Simulation summary

BaPbFeBiO6 [F-43m] by PBE → largest on-site spin moment 2.645 μ_B
epsilon-FeSi [P213], +1.6% uniaxial strain along [001] by PBE → calculated density 6.287 g/cm3, average nearest-neighbour interatomic distance 2.281 Å, shortest Fe–neighbor distance in the first coordination shell 2.281 Å, d_max from Fe to its first coordination shell 2.748 Å, average lateral strain -0.404 %; vs observed: unstrained FeSi (cubic, P213): density = 6.1 g/cm³ (298 K)